With transition-state theory on HSE06-D3(BJ)//r²SCAN+rVV10, we obtain for the reaction O-GaMe2* + MeNH2 → O-GaMe(NHMe)* + CH4 (co-reactant's ligand exchange; following O-H* + GaMe3 → O-GaMe2* + CH4; the grafted Ga is bonded to one O and one OH of the surface) on α-cristobalite SiO2(101) slab with 4.9 single Si–OH groups per square nanometer of surface (1.63 nm² cell) (remark: r2SCAN+rVV10 missed its lab check on barriers) a log10 of the rate constant of crossing the barrier in s⁻¹ (from the adsorbed state, 100 °C) of -4.5, a log10 of the rate constant of crossing the barrier in s⁻¹ (from the adsorbed state, 200 °C) of -1.0, a log10 of the rate constant of crossing the barrier in s⁻¹ (from the adsorbed state, 300 °C) of 1.3 and a log10 of the rate constant of crossing the barrier in s⁻¹ (from the adsorbed state, 400 °C) of 2.9.